DFT results

* bare Mo(110), C atom (in C4H10AlO; bonded to 3 H and Al) of reacted AlMe2(OiPr) (split into C4H10AlO (on Mo) and CH3 (on Mo)), coverage 0.89 per nm²: r²SCAN ΔSCF on r²SCAN+rVV10 geometries (remark: its lab check passed, but had no case like this; other products may be lower; the hole is probably overscreened in this small cell; a charge-transfer final state, so the main line may lie higher) BE(C 1s) relative to the Fermi edge with single-line experimental calibration 283.76 eV
* Ru(0001) (clean surface), C atom (bonded to H, 2 C and Pt; one of 2 alike) of intact adsorbed Pt(MeCp)Me3, coverage 0.99 per nm²: RPBE ΔSCF on r²SCAN+rVV10 geometries (remark: its lab check passed, but had no case like this; partly dissociated, with a bond stretched by over 18%; at best metastable, as a reacted form is lower) BE(C 1s) relative to the Fermi edge with single-line experimental calibration 284.23 eV
* amorphous SiO2 with 4.1 OH per nm², C atom (in a molecule with no bond to the surface; bonded to 3 H and C) of intact adsorbed butanal, coverage 0.69 per nm²: PBEsol ΔSCF on r²SCAN+rVV10 geometries (remark: its lab check passed, but had no case like this; one small patch, and a learned potential made the glass; the surface is metastable, as it has a lower form; at best metastable, as a reacted form is lower) C 1s XPS binding energy referred to the vacuum level of the surface before adsorption and calibrated to a single measured peak 289.88 eV
* fluorinated m-HfO₂(-111) at a coverage of 18.3 F atoms nm⁻², C atom (in CH3; bonded to 3 H, and to Hf of the surface) of reacted InMe3 (split into C2H6In (on F) and CH3 (on Hf)), coverage 0.76 per nm²: HSE06 ΔSCF on r²SCAN+rVV10 geometries (remark: its lab check passed, but had no case like this; the surface is metastable, as it has a lower form; other products may be lower) C 1s XPS binding energy referred to the vacuum level of the surface before adsorption and calibrated to a single measured peak 290.23 eV
* adsorbate-free In₂O₃(111) in the bixbyite structure, C atom (in C2H3O2; bonded to 2 O and C) of reacted acetic acid (split into C2H3O2 (on In) and H (on O)), coverage 0.56 per nm²: PBEsol ΔSCF on r²SCAN+rVV10 geometries (remark: other products may be lower; less sure, as electrons probably drifted into a level that the hole pulls down) C 1s XPS binding energy referred to the vacuum level of the surface before adsorption and calibrated to a single measured peak 293.71 eV
* CoSi₂(111) (bare, Si-Co-Si termination), C atom (bonded to 3 F and C) of intact adsorbed CF3COOH, coverage 0.91 per nm²: PBEsol ΔSCF on r²SCAN+rVV10 geometries (remark: its lab check passed, but had no case like this; at best metastable, as a reacted form is lower) BE(C 1s) relative to the Fermi edge with single-line experimental calibration 291.72 eV
* hydroxyl-covered anatase TiO₂(001) with a terminal OH density of 4.7 × 10¹⁴ cm⁻², C atom (in C2H5S; bonded to 2 H, C and S) of the adsorbed product of the step OH* + EtSH → SEt* + H2O, coverage 0.78 per nm²: HSE06 ΔSCF on r²SCAN+rVV10 geometries (remark: its lab check passed, but had no case like this; the real surface's full reconstruction is left out; the product may have lower forms) C 1s XPS binding energy referred to the vacuum level of the surface before adsorption and calibrated to a single measured peak 290.41 eV
* Ir(111) (clean surface), C atom (bonded to H and 2 C, and to Ir of the surface) of intact adsorbed (1,3-cyclohexadiene)(methylcyclopentadienyl)iridium, coverage 0.98 per nm²: RPBE ΔSCF on r²SCAN+rVV10 geometries (remark: its lab check passed, but had no case like this; partly dissociated, with a bond stretched by over 18%) BE(C 1s) relative to the Fermi edge with single-line experimental calibration 283.90 eV
* bare Si(100) in the p(2×2) buckled-dimer reconstruction, C atom (in CH3Al; bonded to 3 H and Al) of reacted AlHMe2 (split into CH4Al (on Si) and CH3 (on Si)), coverage 0.85 per nm²: HSE06 ΔSCF on r²SCAN+rVV10 geometries (remark: its lab check passed, but had no case like this; other products may be lower) C 1s XPS binding energy referred to the vacuum level of the surface before adsorption and calibrated to a single measured peak 288.76 eV
* bare (0001) surface of α-Al₂O₃, C atom (bonded to 3 H and C; C-C 1.55 Å; one of 3 alike) of intact adsorbed W(NtBu)2(NMe2)2, coverage 0.73 per nm²: HSE06 ΔSCF on r²SCAN+rVV10 geometries (remark: its lab check passed, but had no case like this) C 1s XPS binding energy referred to the vacuum level of the surface before adsorption and calibrated to a single measured peak 290.81 eV
* amorphous Si₃N₄ bearing 4.3 NH₂ groups and 4.3 NH groups per square nanometer, C atom (bonded to 3 H and N; one of 8 alike) of intact adsorbed Ti(NMe2)4, coverage 0.86 per nm²: r²SCAN ΔSCF on r²SCAN+rVV10 geometries (remark: its lab check passed, but had no case like this; one small patch, and a learned potential made the glass; the surface is metastable, as it has a lower form; partly dissociated, with a bond stretched by over 18%; a bond of the surface opens) C 1s XPS binding energy referred to the vacuum level of the surface before adsorption and calibrated to a single measured peak 290.01 eV
* gaseous trimethyl(pyrrolidino)silane (SiMe3(NC4H8)), C atom (bonded to 2 H, N and C; one of 2 alike), isolated molecule: PBEsol ΔSCF on r²SCAN+rVV10 geometries EB(C 1s) (E_vac = 0, calibrated to one experimental line) 291.04 eV, XPS chemical shift of C 1s vs. C bonded to 4 H in CH₄(g) 0.20 eV
* bare Rh(111), C atom (in C10H10Co2O4; bonded to O and Co, and to 3 Rh of the surface) of reacted dicobalt hexacarbonyl tert-butylacetylene (split into C10H10Co2O4 (on Rh) and 2 × CO (on Rh)), coverage 1.01 per nm²: r²SCAN ΔSCF on r²SCAN+rVV10 geometries (remark: its lab check passed, but had no case like this; other products may be lower) BE(C 1s) relative to the Fermi edge with single-line experimental calibration 285.46 eV
* Cu(111) (clean surface), C atom (in CH3In; bonded to 3 H and In) of reacted InMe3 (split into CH3In (on Cu) and 2 × CH3 (on Cu)), coverage 1.14 per nm²: RPBE ΔSCF on r²SCAN+rVV10 geometries (remark: its lab check passed, but had no case like this; other products may be lower; the hole is probably overscreened in this small cell; a charge-transfer final state, so the main line may lie higher) BE(C 1s) relative to the Fermi edge with single-line experimental calibration 284.01 eV
* W(110) (clean surface), C atom (bonded to 3 C and Ru) of intact adsorbed Ru(EtCp)2, coverage 0.88 per nm²: RPBE ΔSCF on r²SCAN+rVV10 geometries (remark: its lab check passed, but had no case like this; partly dissociated, with a bond stretched by over 18%) BE(C 1s) relative to the Fermi edge with single-line experimental calibration 284.64 eV
* clean (100) surface of TiN, C atom (bonded to 2 O and C, and to N of the surface) of intact adsorbed CF3COOH, coverage 0.86 per nm²: r²SCAN ΔSCF on r²SCAN+rVV10 geometries (remark: its lab check passed, but had no case like this; at best metastable, as a reacted form is lower) BE(C 1s) relative to the Fermi edge with single-line experimental calibration 289.42 eV